At the HSEsol level, a neutral V_P center in RbMnP (#129) (24-atom cell) shows a density of states within about 0.4 eV of the Fermi energy of 0.407 states/eV per atom and an electron spin polarization in an energy window around EF of 20.91 %.
At the r²SCAN level, a neutral V_Ga center (site 2 of 2) in Ba5Ga2Sb (#69) (32-atom cell) shows a density of states within about 0.4 eV of the Fermi energy of 0.831 states/eV per atom.
At the HISS level, the (10-10) surface of BaRh2Sn (P63/mmc) (11.8 Å film) shows a calculated band gap of 0.0 eV.
At the SG4 level, TiSi2 (#11) shows a density of states within about 0.4 eV of the Fermi energy of 0.285 states/eV per atom.
At the HISS level, a two-dimensional structure of HfSnPtS6 (#149) (2 layers) shows a conduction band minimum below the vacuum level of 4.7 eV.
At the optB86b-vdW level, a neutral Cl_Br center in a sheet of ZrBrCl (36-atom cell) (remark: doubtful) shows an ionisation energy of 4.2 eV.
According to rVV10, a two-dimensional structure of AuInTe2 (#49) (4 layers) has a conduction band minimum below the vacuum level of 4.8 eV.
According to LDA, the (10-10) facet of WTiC2 (#157) (14.8 Å film) has an electron work function of 5.3 eV.
At the rVV10 level, a two-dimensional structure of AuAlClBr3 (#1) (2 layers) shows a cleaving energy of 0.3 J/m^2.
According to r²SCAN, a neutral Sb_P center in Al3P2Sb (#44) (54-atom cell, from the pure elements) has a formation energy E_f of 1.3 eV.
According to TM, a (001) film of HfTaSi (about 7 Å thick (on the ordered crystal's own axes), with Nb for the outermost Hf) has an electron work function of 3.8 eV.
At the GGA-PBEsol level, Ru2CoNiAl4 (#65) shows a density of states within about 0.4 eV of the Fermi energy of 0.379 states/eV per atom and a ΔE_mix vs. P4/mmm RuCoAl2 and P4/mmm RuNiAl2 of -9.110 meV/atom.
According to GGA-PBEsol, a (110) film of TiAuZn2 (about 9 Å thick) has a density of states within about 0.2 eV of the Fermi energy of 0.626 states/eV per atom.
At the r2SCAN+SOC level, the (001) facet of Sc5Bi4Se (#139) (14.6 Å film) shows an electron work function of 3.9 eV.
At the HISS level, a two-dimensional structure of Ti2PS2 (#166) (2 layers) (remark: doubtful) shows an electron work function of 5.7 eV.
At the r²SCAN level, the (100) facet of Ti6RhNi5 (#12) (6.4 Å film) shows an electron work function of 4.1 eV.
According to r²SCAN, a neutral C_i center in Mg2BiO4 (#141) (28-atom cell) has a density of states within about 0.4 eV of the Fermi energy of 0.000 states/eV per atom.
According to mTASK, a neutral Zr vacancy (next to 6 S) in Zr3S4Se2 (P-3m1) (36-atom cell) (remark: doubtful: the moment doesn't fit the electron count, so bands are partly filled on this k-mesh) has a calculated maximum gap around the Fermi energy of 0.295 eV and a calculated highest occupied to lowest unoccupied eigenvalue gap of 0.000 eV.
At the HSE level, a neutral V_Mn center in a sheet of TaMnTe2 (32-atom cell) (remark: doubtful: the k-mesh, or the interpolation on it, may be too coarse) shows a net magnetic moment of the simulation cell (spin only) of 16.61 μ_B.
At the r²SCAN level, La3Te2S (#164) shows a lattice parameter a of 4.403 angstrom and a unit cell dimension c of 11.13 angstrom.
According to r²SCAN, the (110) facet of Y3Cu2Al (#123) (9.7 Å film) has a density of states within about 0.2 eV of the Fermi energy of 0.779 states/eV per atom.
At the r²SCAN level, the (010) facet of Rb2CuVS4 (#70) (9.9 Å film) shows a conduction band minimum below the vacuum level of 3.9 eV.
At the r2SCAN+D3(BJ)-ATM+SOC level, Ba substituting for Sr (9-fold site) in Sr3Cu2O7 (I4/mmm) (1 in 12) shows a density of states within about 0.4 eV of the Fermi energy of 0.490 states/eV per atom.
At the SevenNet-l3i5 (machine-learned potential) level, Sn2TeSe (P4/mmm) shows an average volume per atom of 30 Å³ per atom.
At the r²SCAN level, Cd2SeS (#26) shows an average volume per atom of 27 Å³ per atom.
According to HSE12, the (110) facet of Mg4Ga2N (#141) (4.5 Å film) (remark: doubtful) has a density of states within about 0.2 eV of the Fermi energy of 0.115 states/eV per atom.
According to GGA-PBEsol, a neutral Fe vacancy (site 6 of 6) in Fe6CoPtNi4 (Cm) (36-atom cell, from the pure elements) has a formation energy E_f of 2.0 eV.
At the r²SCAN level, Rb2OsF6 (Fm-3m) shows a lattice parameter a of 8.597 angstrom.
At the GGA-PBEsol level, V substituting for Zr in ZrSnS4 (P21) (1 in 4) shows an energy of substitution of 2.8 eV.
At the PET-OMat-S (machine-learned potential) level, an As_Si center (site 1 of 2) in Hf5Si4 (#92) (1 in 16) shows an energy of substitution of -0.1 eV.
According to HSE, CaAlGeO4F (C2/c) has a compression modulus of 121 GPa.
At the r²SCAN level, a neutral Ti vacancy (site 1 of 3) in TiWCN (P3) (36-atom cell) shows an average outward movement of the atoms coordinating the defect site of 0.053 angstrom and a max. displacement of host atoms of 0.123 angstrom.